Calculated properties

With PBEsol+D3(BJ), we obtain for Ca6MgCd3InGa (space group I4mm) (remark: doubtful: it includes the strain energy of another functional's geometry) a formation energy per atom of -0.35 eV/atom.

Calculations on Zn₃CaSr₂ (space group P4/mmm) with DFT-r2SCAN yield a cell volume per atom of 27.6 Å³ per atom.

Calculations on SnCuYS₃ (space group Ama2) with DFT-r2SCAN yield a harmonic average of the effective mass of holes over crystal directions of 0.825 m₀, a Voigt–Reuss–Hill shear modulus of 22.94 GPa, a modulus of elasticity (Hill average) of 58.53 GPa, a Hill-averaged Poisson ratio of 0.276, a polycrystalline P-wave velocity of 4.009 km s⁻¹ and a transverse wave speed c_T in a polycrystalline solid of 2.231 km s⁻¹.

With optPBE-vdW, we obtain for Ba₅SSe₄ (space group Immm) (under uniaxial strain of +2.4% in the [010] direction) a calculated minimum direct band gap of 2.235 eV.

With DFT-HSE06, we obtain for ZnCd₃S₂Te₂ (space group P3m1) (at a pressure of 1.5 GPa) a calculated band gap of 0.99 eV.

With DFT-PBEsol, we obtain for CoBa₃O₆ (space group C2/m) a cell volume per atom of 15.4 Å³ per atom.

With TASK, we obtain for PdSe2Br2Cl4 (space group P-1) a calculated band gap of 1.97 eV.

With DFT-PBEsol, we obtain for B2 MnPd (space group Pm-3m) (-2% biaxial strain in the (110) plane) (remark: not the ground state; doubtful) a mean Fermi velocity ⟨v_F⟩ of 4.883 10⁵ m/s and an E(ε) − E(0) of 9.273 meV per atom.